| formula | case | theory | remark | result |
|---|---|---|---|---|
| HfO2/SiO2 on Si(001) | Si atom (bonded to 3 Si at 2.31 to 2.33 Å and 1 Sb at 2.54 Å; bonded to the added Sb; 2.1 Å into the Si from the Si/SiO2 interface at the channel's upper face) at a Si dangling bond (backed by two Si and one O) with Sb in place of the Si (charge 0; 0.3 Å into the Si from the Si/SiO2 interface at the channel's upper face) in a stack | r²SCAN ΔSCF on HSE06 geometries | atoms' shifts narrowly missed their lab check; one small model of the interface; the frozen core made Si's shifts 12% too large in test molecules | Si 2p BE shift (zero at the mean line inside defect-free Si) -0.34 eV |
| SiO$_{2}$-on-Si$_{3}$N$_{4}$ structure | Si atom (bonded to 4 N at 1.73 to 1.80 Å; 1.7 Å from the defect's centre; 3.8 Å into the amorphous Si3N4 from the interface) at an N dangling bond (backed by two Si) (charge 0; spin moment 1 μB; 4.4 Å into the amorphous Si3N4 from the interface) in a stack | HSE06 ΔSCF | atoms' shifts narrowly missed their lab check; one small model of the interface; the mean of any spin-split line; the frozen core made Si's shifts 12% too large in test molecules | Si 2p BE shift vs. the same atom without the defect -0.21 eV |